compound & symmetry & system & functional & remark & result \\
\hline
SnSSe (S-Sn-Se from the bottom) on SnSe$_{2}$ bilayer midway between AbC AcB and AbC BaC stacking & - & bottom-up stacking notation, uppercase anions, strained into a commensurate 1×1 cell & optB86b-vdW & not checked against measurements; sensitive to the choice of valence shells & stacking energy with respect to AbC AcB 20.25 meV per unit cell; distance from the top atomic plane of the lower layer to the bottom atomic plane of the upper layer 3.056 Å \\
a-GaZnO (Ga:Zn = 1:1) & - & Zn atom (bonded to 5 O; 2.60 Å from the defect) at interstitial H (charge +1; as a hydroxyl; nearest metals Zn at 2.5 Å, Ga at 2.5 Å, Zn at 2.5 Å, Zn at 2.6 Å and Ga at 2.8 Å) & r²SCAN & not checked against measurements; a learned potential made the glass; includes a lasting rearrangement of the glass; without the cell's charged background, about 0.2 eV higher per unit of positive charge; with the core hole its sign may differ & Zn 1s binding energy shift in the initial-state approximation, relative to the Zn mean in the pristine film 0.45 eV; defect-induced initial-state shift in the Zn 1s binding energy of the same atom 0.28 eV \\
WOF$_{4}$* → WF$_{4}$* + O* on I-precovered, Si-terminated tetragonal WSi$_{2}$(112) (5.6 I/nm²) & - & surface cell area 1.24 nm² & optB88-vdW//rev-vdW-DF2 & the same calculation in rev-vdW-DF2 missed its lab check on clean surfaces' barriers; the layer has a lower arrangement that the search missed; the surface itself rearranges; the layer rearranges into a higher form than its reference, and a lower one may exist; may include a further rebuilding of the surface; DFT didn't follow the whole path; it binds differently on the clean surface; the clean surface's value is doubtful & transition-state energy relative to that on the clean surface, both referenced to the gas phase 1.26 eV \\
wet HF$_{2}$⁻ etch of the Si-O bond of SiF$_{3}$-OAl(OH)$_{3}$⁻ (Al-silicate cluster) & - & with 3 extra explicit water molecules and 1 M etchant, via an associative route & ωB97M-V/SMD//B3LYP-D4 & this method missed its lab check; continuum solvation is poor at so high a charge; includes the metal's uptake of water; the metal may hold too few waters; forms with a further bridge, which can be much lower, were left out & relative Gibbs energy of intermediate 3 (adduct, 25 °C, separated reactants = 0) 2.7 kJ/mol; ΔG(TS4) vs. separated reactants (Si–O cleavage, 25 °C) 27.0 kJ/mol; ΔG$_{PC}$ relative to isolated reactants (T = 25 °C) -21.3 kJ/mol \\
Ga(C$_{2}$H$_{5}$)$_{2}$F + HF → Ga(C$_{2}$H$_{5}$)F$_{2}$ + C$_{2}$H$_{6}$ (gas-phase protonolysis) & - & - & transition-state theory with Eckart tunneling on r2SCAN-D4//ωB97X-D3(BJ) & the same calculation in ωB97M-V missed its lab check on rates & log10 of the high-pressure-limit rate constant (cm³ molecule⁻¹ s⁻¹) at 100 °C -14.3; log10 of the high-pressure-limit rate constant (cm³ molecule⁻¹ s⁻¹) at 200 °C -14.1; log10 of the high-pressure-limit rate constant (cm³ molecule⁻¹ s⁻¹) at 300 °C -13.8; log10 of the high-pressure-limit rate constant (cm³ molecule⁻¹ s⁻¹) at 400 °C -13.7 \\
TiC & #225 & S at a vacancy trap on the C sublattice, S coordinated by 6 Ti, vacancy formation energy included, S from H$_{2}$S releasing H$_{2}$, removed C referenced to elemental C & r2SCAN+rVV10 on rescaled r2SCAN geometries & not checked against measurements & E$_{sol}$ (no ZPE) -0.24 eV; solution energy including r2SCAN zero-point energy -0.30 eV \\
reactant-side complex (gas-phase protolysis, MoOCl$_{3}$ + N$_{2}$H$_{4}$ → MoO(NH$_{2}$NH)Cl$_{2}$ + HCl) & - & doublet state & PBE0-D3(BJ)//ωB97X-D3(BJ) & not checked against measurements & ΔH_298 with respect to the isolated reactants -137.5 kJ/mol \\
α-Al$_{2}$O$_{3}$ & #167 & carbon-on-aluminum substitution paired with a carbon-on-oxygen substitution (C$_\text{Al}$–C$_\text{O}$), C1 geometry, q = 0 & RPBE at r2SCAN's lattice & - & d(C–C) at the defect 1.352 Å \\